{"compound": "silicon nitride wet-etch step in which water, aided by NH₃, cleaves the Si-N bond of the model cluster SiF₃-NHSiH₃ in aqueous solution", "system": "1 M etchant, 3 more waters treated explicitly, associative channel", "method": "r2SCAN-D4/SMD//B3LYP-D4", "remark": "this method missed its lab check; the change with temperature is unreliable; ωB97M-V's Si-N barriers are far below those from measured etch rates", "log10(k_Eyring/s⁻¹) per bond at 80 °C with 1 mol/L etchant": 7.8}
{"compound": "aqueous cleavage of the B-O bond of [B(OH)3-OSiH3]⁻ (a cluster model of borosilicate glass) by H3PO4", "system": "3 extra explicit H2O, [etchant] = 1 M, dissociative mechanism", "method": "LC-ωPBE-D3(BJ)/SMD//B3LYP-D4", "remark": "this method missed its lab check; the change with temperature is unreliable", "log10(k_Eyring/s⁻¹) per bond at 80 °C with 1 mol/L etchant": 7.0, "log10(k_Eyring/s⁻¹) per bond at 160 °C with 1 mol/L etchant": 8.0}
{"compound": "the aqueous cleavage of the Si-O bond of Si(CH3)-O at a corner of the cage Si4O6, whose other corners bear H (a cluster model of a low-k organosilicate) by OH⁻", "system": "3 further explicit waters, etchant at 1 mol/L, associative path", "method": "r2SCAN-D4/SMD//B3LYP-D4", "remark": "this method missed its lab check; the change with temperature is unreliable", "log10(k_Eyring/s⁻¹) per bond at 80 °C with 1 mol/L etchant": 4.2}
{"compound": "the aqueous cleavage of the Si-N bond of Si(NH2)2F-NHSiH3 (a cluster model of silicon nitride) by H3PO4", "system": "1 further explicit water, etchant at 1 mol/L, associative path", "method": "ωB97M-V/C-PCM//B3LYP-D4", "remark": "this method missed its lab check; the change with temperature is unreliable; probably overstates the barrier, as another protonated group would leave first; ωB97M-V's Si-N barriers are far below those from measured etch rates", "log10(k_Eyring/s⁻¹) per bond at 80 °C with 1 mol/L etchant": 8.0, "log10(k_Eyring/s⁻¹) per bond at 160 °C with 1 mol/L etchant": 7.5}
{"compound": "aqueous cleavage of the Hf-O bond of Hf(OH)3-OAl(OH)2(H2O) (a cluster model of doped or mixed HfO2) by F⁻", "system": "explicit solvation by 3 further H2O, 1 mol dm⁻³ etchant, mechanism in which the metal first coordinates the new ligand", "method": "PBE0-D3(BJ)/SMD//B3LYP-D4", "remark": "this method missed its lab check; the change with temperature is unreliable; the metal has fewer neighbors than in many solids, so may react far more easily than its film; the metal may hold too few waters; ωB97M-V's barriers on metals are below measured ones; forms with a further bridge, which can be much lower, were left out", "log10(k_Eyring/s⁻¹) per bond at 80 °C with 1 mol/L etchant": 5.5}
{"compound": "aqueous-phase scission of the germanium–oxygen bond in GeCl₃-OGeH₃ (a molecular model for GeO₂) by the OH⁻ ion", "system": "1 M etchant, 3 more waters treated explicitly, associative channel", "method": "r2SCAN-D4/SMD//B3LYP-D4", "remark": "this method missed its lab check; the change with temperature is unreliable", "log10(k_Eyring/s⁻¹) per bond at 80 °C with 1 mol/L etchant": 4.6}
{"compound": "F⁻-mediated splitting of Si(OH)F₂-OSiH₃ (SiO₂ model cluster) at its Si–O bond under aqueous conditions", "system": "1 M etchant, 3 more waters treated explicitly, associative channel", "method": "r2SCAN-D4/SMD//B3LYP-D4", "remark": "this method missed its lab check; the change with temperature is unreliable", "log10(k_Eyring/s⁻¹) per bond at 80 °C with 1 mol/L etchant": 3.8}
{"compound": "the aqueous oxidation of the Si-Si bond of Si(GeH3)(SiH3)(OH)-SiH3 (a cluster model of SiGe) by peracetic acid", "system": "3 further explicit waters, etchant at 1 mol/L, multistep oxidation", "method": "ωB97M-V/C-PCM//B3LYP-D4", "remark": "this method missed its lab check; the change with temperature is unreliable", "log10(k_Eyring/s⁻¹) per bond at 80 °C with 1 mol/L etchant": -3.4}
{"compound": "reaction of H₃O⁺(aq) with the Al₂O₃ model cluster Al(OH)₂(H₂O)-OAl(OH)₂(H₂O) that hydrolyzes the Al–O bond", "system": "reactants plus 3 explicit H2O, etchant conc. 1 M, hydrolysis route", "method": "ωB97M-V/C-PCM//B3LYP-D4", "remark": "this method missed its lab check; the change with temperature is unreliable; the metal has fewer neighbors than in many solids, so may react far more easily than its film; the metal may hold too few waters; ωB97M-V's barriers on metals are below measured ones; forms with a further bridge, which can be much lower, were left out", "log10(k_Eyring/s⁻¹) per bond at 80 °C with 1 mol/L etchant": 2.1, "log10(k_Eyring/s⁻¹) per bond at 160 °C with 1 mol/L etchant": 3.7}
{"compound": "HF-mediated Ge–Sn bond scission in the GeSn model cluster GeH₂(OH)-SnH₃ in water", "system": "1 M etchant, 3 more waters treated explicitly, associative channel", "method": "r2SCAN-D4/SMD//B3LYP-D4", "remark": "this method missed its lab check; the change with temperature is unreliable", "log10(k_Eyring/s⁻¹) per bond at 80 °C with 1 mol/L etchant": -3.4}
{"compound": "the aqueous oxidation of the Si-Si bond of Si(OH)3-SiH3 (a cluster model of silicon) by Br2", "system": "3 further explicit waters, etchant at 1 mol/L, one-step oxidation", "method": "LC-ωPBE-D3(BJ)/SMD//B3LYP-D4", "remark": "this method missed its lab check; the change with temperature is unreliable", "log10(k_Eyring/s⁻¹) per bond at 80 °C with 1 mol/L etchant": -2.8}
{"compound": "aqueous-phase scission of the silicon–oxygen bond in Si(OH)F₂-OSiH₃ (a molecular model for SiO₂) by the OH⁻ ion", "system": "1 M etchant, 3 more waters treated explicitly, associative channel", "method": "ωB97M-V/C-PCM//B3LYP-D4", "remark": "this method missed its lab check; the change with temperature is unreliable", "log10(k_Eyring/s⁻¹) per bond at 80 °C with 1 mol/L etchant": 4.4}
{"compound": "the aqueous cleavage of the Si-N bond of Si(OSi(OH)3)(OH)2-NHSiH3 (a cluster model of nitride with silica on it) by HF2⁻", "system": "3 further explicit waters, etchant at 1 mol/L, associative path", "method": "ωB97M-V/C-PCM//B3LYP-D4", "remark": "this method missed its lab check; the change with temperature is unreliable; ωB97M-V's Si-N barriers are far below those from measured etch rates", "log10(k_Eyring/s⁻¹) per bond at 80 °C with 1 mol/L etchant": 3.9}
{"compound": "aqueous SiH(SiH₃)₂-H + HF₂⁻ reaction (Si-H cleavage, Si cluster model)", "system": "1 further explicit water, etchant at 1 mol/L, associative path", "method": "r2SCAN-D4/SMD//B3LYP-D4", "remark": "this method missed its lab check; the change with temperature is unreliable; B3LYP-D4 and ωB97M-V disagree, so the saddle may be misplaced; with so few waters the separated reactants lie too high, so the etchant seems too reactive", "log10(k_Eyring/s⁻¹) per bond at 80 °C with 1 mol/L etchant": -1.1}
{"compound": "the aqueous cleavage of the Ga-P bond of GaCl2(H2O)-PH2 (a cluster model of GaP) by HBr", "system": "3 further explicit waters, etchant at 1 mol/L, its parts already together, a path on which the metal first binds the new group", "method": "r2SCAN-D4/SMD//B3LYP-D4", "remark": "this method missed its lab check; the change with temperature is unreliable; the metal has fewer neighbors than in many solids, so may react far more easily than its film; the metal may hold too few waters; ωB97M-V's barriers on metals are below measured ones", "log10 of the Eyring rate constant per bond (s⁻¹) at 80 °C and 1 M preassociated etchant": 7.5}
{"compound": "breaking of the Ga-O bond in a cluster model of Ga₂O₃, Ga(OH)₂(H₂O)-OGa(OH)₂(H₂O), by aqueous H₂O₂ along a pathway that preserves the latter's O-O bond", "system": "explicit solvation by 3 further H2O, 1 mol dm⁻³ etchant, mechanism in which the metal first coordinates the new ligand", "method": "LC-ωPBE-D3(BJ)/SMD//B3LYP-D4", "remark": "this method missed its lab check; the change with temperature is unreliable; the metal has fewer neighbors than in many solids, so may react far more easily than its film; the metal may hold too few waters; ωB97M-V's barriers on metals are below measured ones; forms with a further bridge, which can be much lower, were left out", "log10(k_Eyring/s⁻¹) per bond at 80 °C with 1 mol/L etchant": 5.1}